First-principles data

We ran rev-vdW-DF2 on the band of the N-C stretch of CH2 bonded to C and N (mixed with the rock of CH3 bonded to C; C-C stretch of CH3 bonded to C; the lower in wavenumber of 2 such; one mode per cell) at the reacting site before the step (O)2Hf(NEtMe)2* + H2O → (O)2Hf(NEtMe)(OH)* + HNEtMe (earlier: Hf(NEtMe)4 binds at O-H and loses NEtMe as HNEtMe, then the grafted group loses NEtMe as HNEtMe to another O-H) on amorphous SiO2 with 4.1 OH/nm² (1.5 nm² supercell) (remark: such values missed their lab check in r2SCAN+rVV10; one small patch, and a learned potential made the glass) and found that its harmonic normal-mode frequency is 866 1/cm.